Mg_Ni at the (110) twin boundary of MnP-type NiSi (0.68 nm² per solute atom) was studied in RPBE (remark: not checked against measurements), where its E_seg at the most stable segregation site, relative to a substitutional site in bulk NiSi (negative if bound) equals -0.77 eV.